Crystal  Space group  Case  Functional  Energy of Pb²⁺'s A band in absorption [eV]
Ba2ScCl7  P21  ion: Pb2+  r2SCAN with spin-orbit coupling, ΔSCF scaled to measurement  4.36
BaScSiO4F  C2/c  -  r2SCAN with spin-orbit coupling, ΔSCF scaled to measurement  4.58